According to GGA-PBEsol, Ti4MoIr3 [P4/mmm] (remark: doubtful: the cell is unstable against strain in DFT) has an elastic tensor component C11 of 212.8 GPa, an elastic tensor component C12 of 293.2 GPa, an elastic tensor component C13 of 163.6 GPa, an elastic tensor component C33 of 382.4 GPa and an elastic tensor component C44 of 65.68 GPa.
According to HSE12, AgAl2O3Cl [Cm] has a computed band gap of 3.80 eV.
At the GGA-PBEsol level, BeCdHg2Te4 [P-42m] shows an atomic volume of 30.8 Å³ per atom.
At the GGA-PBEsol level, TiRuFeGe [F-43m] shows a polycrystalline longitudinal elastic wave velocity v_l of 6.649 km s⁻¹, a speed of sound (shear waves, polycrystal) of 3.642 km s⁻¹ and a Debye temperature from elastic wave velocities of 518.0 K.
At the PET-OMat-S+D3(BJ) (machine-learned potential) level, HfSSe [P3m1] (-2.4% (0001) biaxial strain, out-of-plane dimension fixed) (remark: without LO-TO splitting) shows a highest-frequency Γ mode without LO–TO splitting of 343 1/cm.
At the r²SCAN level, Fr2MoAgI6 [Fm-3m] shows a lowest optical phonon frequency at Γ (imaginary shown as negative) of 15.05 1/cm.
According to HSE, RuCuZn2 [P4/mmm] has a lowest optical phonon frequency at Γ (imaginary shown as negative) of 119.3 1/cm.
At the PET-OMat-S (machine-learned potential) level, ScAlGe [P-62m] shows a formation energy of -0.53 eV/atom.
At the r2SCAN0 level, Y3Al2InN6 [C2/m] (same cell size and shape as Y3Sc2InN6) shows a computed direct band gap of 3.351 eV.
According to GGA-PBEsol, L12 VIr3 has a D(E) averaged from about 0.2 eV below to about 0.2 eV above E_F of 0.564 states/eV per atom, an avg. Fermi velocity v_F of 4.690 10⁵ m/s, a G_VRH of 234.6 GPa, a VRH-averaged elastic modulus E of 577.5 GPa, an elastic tensor component C11 of 587.1 GPa and an elastic tensor component C12 of 242.6 GPa.
At the vdW-DF2 level, CaIrNiSi2 [I-4m2] shows a lowest optical phonon frequency at Γ (imaginary shown as negative) of 127.8 1/cm.
According to GGA-PBEsol, Pb7S2Se2Te3 [R-3m] (remark: without LO-TO splitting) has a highest-frequency Γ mode without LO–TO splitting of 211 1/cm.
At the HISS+SOC level, Mg2HgZn2Te5 [I-4m2] (at 1.5 GPa) shows a computed direct band gap of 2.000 eV.
At the HSE level, Ag2Ga2SeSTe2 [P1] shows a computed band gap of 1.41 eV.
According to GAM, Al2AsSb [P-4m2] (remark: doubtful) has a mean high-frequency relative permittivity of 11.37 and a n_avg (long-wavelength limit, mean over directions) of 3.372.
According to GGA-PBEsol, Zn2Sn3O8 [C2/m] has a formation energy of -1.57 eV/atom.